β-Si3N4(0001) functionalized with 6.0 NH2 and 6.0 NH per square nanometer, reaction N-H* + Ta(NtBu)(NEt2)3 → N-Ta(NHtBu)(NEt2)3* (addition across a double bond), periodic cell with a 1.50 nm² cross section; RPBE//r2SCAN+rVV10 (remark: not checked against measurements); E(TS) − E(adsorbed reactants): 2.56 eV; relative energy of the TS (separated reactants = 0): 3.17 eV; reverse barrier: -0.08 eV; maximum cumulative rise in energy from any state to a later one on the reaction profile, net of any dips: 3.25 eV
hydroxylated anatase-phase TiO2 (001), terminal OH site density 4.7 per nm², reaction O-H* + O-Ti(OH)3* → (O)2Ti(OH)2* + H2O (condensation; following O-H* + TiCl4 → O-TiCl3* + HCl and then O-TiCl3* + H2O → O-TiCl2(OH)* + HCl and then O-TiCl2(OH)* + H2O → O-TiCl(OH)2* + HCl and then O-TiCl(OH)2* + H2O → O-Ti(OH)3* + HCl; the grafted Ti is bonded to two O of the surface), 1.28 nm² slab cell; HSE06-D3(BJ)//r2SCAN+rVV10 (remark: not checked against measurements); ΔE‡: 0.47 eV; reverse activation energy from the adsorbed products: 0.11 eV
α-cristobalite SiO2(101) at a hydroxyl coverage of 4.9 nm⁻² (one OH per silanol Si), reaction O-SiH2I* + OH → O-SiHI* + H2O (hydrogen abstraction by a radical; following O-H* + SiH2I2 → O-SiH2I* + HI; the grafted Si is bonded to one O of the surface), periodic cell with a 1.63 nm² cross section; HSE06-D3(BJ)//r2SCAN+rVV10 with a ωB97M-V cluster correction (remark: not checked against measurements; a lower path may exist; depends by tenths of an eV on whether the radical is hydrogen-bonded; depends on whether the radical takes a hydrogen bond; the saddle may be that of another motion); E(TS) − E(adsorbed reactants): 0.18 eV; relative energy of the TS (separated reactants = 0): -0.15 eV; reverse activation energy relative to the adsorbed products: 1.58 eV; maximum rise in energy from any state to a later one on the full reaction and desorption profile: 0.50 eV
Ge(111) with a monolayer of H (one on each outermost Ge atom), etch step (*Ge)GeH2Cl + HF(g) → *GeH + GeH2ClF(g) (HF breaking the last Ge-Ge back bond), periodic slab with a lateral area of 1.25 nm²; r2SCAN+rVV10 (remark: this method missed its lab check on barriers); E(TS) − E(adsorbed reactants): 1.90 eV; relative TS energy (separated reactants = 0): 1.58 eV; reverse activation energy relative to the adsorbed products: 1.67 eV